Simulation summary

Task: estimate the r²SCAN-D4/SMD//B3LYP-D4 with no outer waters and a literature proton hydration energy result for the aqueous half-reaction [Ce(NO3)(H2O)8]³⁺ + e⁻ ⇌ [Ce(NO3)(H2O)7]²⁺ + H2O (ligand, in any protonation state: nitrate) (remark: the same calculation in ωB97M-V/SMD missed its lab check; the method's mean absolute error on like measurements is 0.26 V; Ce's f orbital was held fixed, which can move it by several kJ/mol).
Answer: standard reduction potential vs SHE 1.77 V

Task: estimate the r²SCAN-D4/SMD//B3LYP-D4 with 12 explicit outer waters result for the single-electron reduction of the [Co(C2O4)(H2O)4]⁺ cation to its neutral form in water (ligand, in any protonation state: oxalate) (remark: the method's mean absolute error on like measurements is 0.30 V).
Answer: standard reduction potential vs SHE 0.77 V

Q: What does r²SCAN-D4/SMD//B3LYP-D4 with 12 explicit outer waters give for the aqueous half-reaction [GeCl(OH)3] + 2 H⁺ + 2 e⁻ ⇌ [GeCl(OH)(H2O)] + H2O (remark: the method's mean absolute error on like measurements is 0.30 V)?
A: The standard reduction potential vs SHE is -0.25 V.

Task: estimate the PBE0-D3(BJ)/SMD//B3LYP-D4 with 12 explicit outer waters result for the aqueous half-reaction [Ru(NH3)2(H2O)4]⁴⁺ + e⁻ ⇌ [Ru(NH3)2(H2O)4]³⁺ (remark: the method's mean absolute error on like measurements is 0.19 V).
Answer: standard reduction potential vs SHE 1.81 V

Task: estimate the LC-ωPBE-D3(BJ)/SMD//B3LYP-D4 with no outer waters result for the combined e⁻ and H⁺ addition to [TiCl(OH)(H2O)4]²⁺ forming [TiCl(H2O)5]²⁺ in aqueous solution (remark: the same calculation in ωB97M-V/SMD missed its lab check; the method's mean absolute error on like measurements is 0.44 V).
Answer: standard reduction potential vs SHE 0.92 V

Task: estimate the PBE0-D3(BJ)/SMD//B3LYP-D4 with no outer waters and a literature proton hydration energy result for the aqueous half-reaction [Cr(NH3)(H2O)5]³⁺ + e⁻ ⇌ [Cr(NH3)(H2O)5]²⁺ (remark: the same calculation in ωB97M-V/SMD missed its lab check; the method's mean absolute error on like measurements is 0.38 V).
Answer: standard reduction potential vs SHE 0.23 V

Task: estimate the ωB97M-V/SMD//B3LYP-D4 with no outer waters and a literature proton hydration energy result for the half-cell reaction [Cu(C6H8N3O2)(H2O)4]⁺(aq) + e⁻ ⇌ [Cu(C6H8N3O2)(H2O)](aq) + 3 H2O in water (ligand, in any protonation state: L-histidinate) (remark: this method missed its lab check; the method's mean absolute error on like measurements is 0.49 V).
Answer: standard reduction potential vs SHE 0.32 V

Q: What does DLPNO-CCSD(T)/CBS//B3LYP-D4 plus ωB97M-V/SMD solvation with no outer waters and a literature proton hydration energy give for the reduction half-reaction [GeF(OH)3(H2O)] + 2 e⁻ ⇌ [GeOF(OH)]²⁻ + 2 H2O in aqueous solution (remark: the same calculation in ωB97M-V/SMD missed its lab check; the method's mean absolute error on like measurements is 0.29 V)?
A: The standard reduction potential vs SHE is -1.07 V.

Task: estimate the ωB97M-V/C-PCM//B3LYP-D4 with no outer waters and a literature proton hydration energy result for [Cu(C5H7O2)2(H2O)2](aq) + e⁻ ⇌ [Cu(C5H7O2)2]⁻(aq) + 2 H2O (ligand, in any protonation state: acetylacetonate) (remark: the same calculation in ωB97M-V/SMD missed its lab check).
Answer: standard reduction potential vs SHE -0.46 V

Task: estimate the LC-ωPBE-D3(BJ)/SMD//B3LYP-D4 with no outer waters and a literature proton hydration energy result for [TiOCl2(OH)(H2O)2]⁻ + e⁻ ⇌ [TiCl2(OH)3(H2O)]²⁻ (aq) (remark: the same calculation in ωB97M-V/SMD missed its lab check; the method's mean absolute error on like measurements is 0.44 V).
Answer: standard reduction potential vs SHE -0.93 V

Task: estimate the LC-ωPBE-D3(BJ)/SMD//B3LYP-D4 with no outer waters result for the aqueous half-reaction [TeOF5(OH)]²⁻ + 2 H⁺ + 2 e⁻ → [TeF5(OH)]²⁻ + H2O (remark: the same calculation in ωB97M-V/SMD missed its lab check; the method's mean absolute error on like measurements is 0.44 V).
Answer: standard reduction potential vs SHE 1.23 V

Q: What does ωB97M-V/C-PCM//B3LYP-D4 with no outer waters and a literature proton hydration energy give for the aqueous half-reaction [Ce(C2O4)(H2O)6]²⁺ + H2O + e⁻ ⇌ [Ce(C2O4)(H2O)7]⁺ (ligand, in any protonation state: oxalate) (remark: the same calculation in ωB97M-V/SMD missed its lab check)?
A: The standard reduction potential vs SHE is 2.65 V.